{"compound": "(011̄2) GaF₃ with one additional GaF₃ unit", "system": "reaction Ga* + 3 F* + 3 HI(g) → GaI3(g) + 3 HF(g) at the added Ga atom (originally bonded to 6 F), 2.01 nm² surface cell", "method": "rev-vdW-DF2//r²SCAN+rVV10", "remark": "r2SCAN+rVV10 missed its lab check on which materials etch", "total reaction energy per atom removed [eV]": 0.46}
{"compound": "amorphous SiO₂ containing 1.4 free OH per nm²", "system": "reaction Si* + 4 CF3COOH(g) → Si vacancy holding 4 H + Si(CF3COO)4(g) at a top Si atom (originally bonded to 4 O), 1.45 nm² surface cell", "method": "ωB97M-V//r²SCAN+rVV10", "remark": "r2SCAN+rVV10 missed its lab check on which materials etch; a state may be metastable; another Si also takes a fifth neighbour, which the equation doesn't show; one patch of a glass that a learned potential made; the site is in a strained three-membered ring; the surface is metastable, as it has a lower form", "total reaction energy per atom removed [eV]": -1.46}
{"compound": "HfF₄ (1̄11) surface", "system": "reaction Hf* + 4 F* + 2 Ga(NMe2)3(g) → Hf vacancy + HfF2(NMe2)2(g) + 2 GaF(NMe2)2(g) at a top Hf atom (originally bonded to 6 F), 1.78 nm² surface cell", "method": "r²SCAN+rVV10", "remark": "this method missed its lab check on which materials etch", "total reaction energy per atom removed [eV]": 3.75}
{"compound": "surface-fluorinated monoclinic ZrO₂(1̄11) (F coverage: 18.0 atoms/nm²)", "system": "reaction Zr* + 4 F* + Hacnac(g) → Zr vacancy + ZrF3(acnac)(g) + HF(g) (acnac = 4-iminopent-2-en-2-olate) at a top Zr atom (originally bonded to 6 F; already out on the surface, 6.4 Å from its lattice site), with surface reconstruction, 1.33 nm² surface cell", "method": "rev-vdW-DF2//r²SCAN+rVV10", "remark": "r2SCAN+rVV10 missed its lab check on which materials etch; the surface has many rebuilt forms, and lower ones may exist; the surface is metastable, as it has a lower form", "total reaction energy per atom removed [eV]": 1.95}
{"compound": "MnCl₂ (101̄4) surface", "system": "reaction Mn* + 2 Cl* + THF(g) → Mn vacancy + MnCl2(THF)(g) at a top Mn atom (originally bonded to 5 Cl), 1.58 nm² surface cell", "method": "HSE06-D3(BJ)//r²SCAN+rVV10", "remark": "not checked against measurements", "total reaction energy per atom removed [eV]": 2.01}
{"compound": "fluorinated rutile SnO2(110), with 9.3 F per nm²", "system": "reaction Sn* + 4 F* + 2 HNMe2(g) → Sn vacancy + SnF2(NMe2)2(g) + 2 HF(g) at a top Sn atom (originally bonded to 5 O and 1 F), 1.29 nm² cell", "method": "rev-vdW-DF2//r²SCAN+rVV10", "remark": "r2SCAN+rVV10 missed its lab check on which materials etch; sensitive to the slab's thickness", "total reaction energy per atom removed [eV]": 5.40}
{"compound": "fivefold site of ScF₃(100)", "system": "reaction Sc* + 3 F* + 2 CH3COOH(g) → Sc vacancy + ScF(CH3COO)2(g) + 2 HF(g) at a top Sc atom (originally bonded to 5 F), 1.62 nm² surface cell", "method": "RPBE//r²SCAN+rVV10", "remark": "r2SCAN+rVV10 missed its lab check on which materials etch; includes a rearrangement of the surface; the vacancy's form may be peculiar to r2SCAN+rVV10", "total reaction energy per atom removed [eV]": 4.41}
{"compound": "SnF₄ (001) surface", "system": "reaction Sn* + 4 F* + 2 CH3OH(g) → Sn vacancy + SnF2(OCH3)2(g) + 2 HF(g) at a top Sn atom (originally bonded to 6 F), 1.65 nm² surface cell", "method": "HSE06-D3(BJ)//r²SCAN+rVV10", "remark": "r2SCAN+rVV10 missed its lab check on which materials etch", "total reaction energy per atom removed [eV]": 4.48}